DFT results

r²SCAN run on CsY4SnSe4 (R-3m) finished: computed band-gap energy = 0.00 eV
r²SCAN run on SrB2O3F2 (P2_1) finished: computed band-gap energy = 8.05 eV
HSE run on Li3La4CuO4Te4 (P-42m) finished: computed band-gap energy = 2.80 eV
HSE run on Ga5O7 (Pc) finished: computed band-gap energy = 3.73 eV
HSE run on α-Y2Si2O7 finished: computed band-gap energy = 6.54 eV
HSE run on Y4PoTe5 (Pmc2_1) finished: computed band-gap energy = 0.55 eV
r²SCAN run on K2BiPaO6 (P23) finished: computed band-gap energy = 2.23 eV
HSE run on Cs2LiGe3As (R3m) finished: computed band-gap energy = 1.79 eV
HSEsol run on Sr3Th2Sn2As6 (P-3m1) finished: computed band-gap energy = 0.00 eV
r²SCAN run on Sc5O3N3 (Cmcm) finished: computed band-gap energy = 1.15 eV
GW (G0W0 from r2SCAN) run on SiC (Pbam) finished: computed band-gap energy = 3.59 eV [experimental value: SiC (6H, P63mc): band gap = 3.05 eV (approximate)]
HSE run on LiTa5O13 (Pc) finished: computed band-gap energy = 4.01 eV